Simulation summary

ZrPt2Cu [Pmmn], (100) surface by r2SCAN => surface energy 1.72 J/m²
TiAl2Si [I4/mmm], (111) facet by r2SCAN => surface energy 1.40 J/m²
LaNiZn [P-62m], (11-20) facet, NSP calculation by PBEsol => surface energy 1.17 J/m²
YHfRe3Os [P63mc], (11-23) facet by r2SCAN => surface energy 2.80 J/m²
perovskite cesium calcium hydride, (110) facet by r2SCAN+rVV10 => surface energy 0.63 J/m²
Mo2FeB2 (molybdenum iron boride) [P4/mbm], (301) facet by r2SCAN => surface energy 3.25 J/m²
TaMo5HTe8 [P-1], (001) facet by r2SCAN => surface energy 0.30 J/m²
NaBiTe2 [C2/c], (22-1) surface by r2SCAN+rVV10 => surface energy 0.32 J/m²
AgCuSc2O4 [R-3m], (10-14) facet by r2SCAN+rVV10 => surface energy 1.02 J/m²
SrScHf2N4 [Imma], (110) facet by r2SCAN => surface energy 0.95 J/m²
Ca2MgPd13Si2 [R3m], (10-11) facet by r2SCAN => surface energy 1.36 J/m²
MoZn4In8Sn3Sb15O [Pm], (001) facet by r2SCAN+rVV10 => surface energy 0.77 J/m²
ordered In0.5Ga0.5N [R3m], (01-15) facet by r2SCAN (remark: may be polar) => surface energy 1.87 J/m²
K2PbSnBr2Cl4 [P1], (011) surface by r2SCAN+rVV10 (remark: perhaps lowered by a distortion) => surface energy 0.27 J/m²
La3Al [I4/mmm], (100) facet by PBEsol => surface energy 0.92 J/m²
ZrSiO [P4/nmm], (111) facet by r2SCAN => surface energy 1.19 J/m²
LaDyAl2O6 [Pmn21], (010) surface by r2SCAN => surface energy 1.57 J/m²
ordered Hf0.5Zr0.5Fe2Si [P4/mmm], (001) facet, NSP calculation by PBEsol (remark: may be polar) => surface energy 2.81 J/m²
Rb2ZnSiH6 [R-3m], (01-15) facet by r2SCAN => surface energy 0.11 J/m²
BaCa2H6 [P-62m], (11-22) facet by r2SCAN => surface energy 0.38 J/m²
Ba3Pt7Au8 [P-62m], (21-30) facet by r2SCAN => surface energy 1.23 J/m²
RaTiO3 [R3m], (10-10) facet by r2SCAN+rVV10 => surface energy 1.04 J/m²
Pd3Pb3Bi4 [P4/m], (100) surface by r2SCAN => surface energy 0.54 J/m²
CuAu7 [I4/mmm], (114) facet by r2SCAN => surface energy 0.93 J/m²
Li12Nb4O15(O2) [Cm], (021) surface by r2SCAN => surface energy 0.61 J/m²
Cs3C8 [P-6m2], (0001) surface by r2SCAN+rVV10 => surface energy 0.12 J/m²
NaSr15Ir8Ta8O48 [R3], (0001) facet by r2SCAN => surface energy 1.58 J/m²
SrCaHf2O6 [P42/nmc], (001) surface by r2SCAN+rVV10 => surface energy 1.60 J/m²
SrCaLaCu2ZnSi3 [Ama2], (100) facet by r2SCAN => surface energy 1.23 J/m²
CuS2O7 [C2/c], (100) facet by r2SCAN+U+rVV10 => surface energy 0.27 J/m²
NaYMgMoO6 [Pc], (001) facet by r2SCAN => surface energy 1.23 J/m²
Li4Ca2MgSi2N6 [C2/m], (20-1) facet by r2SCAN => surface energy 0.84 J/m²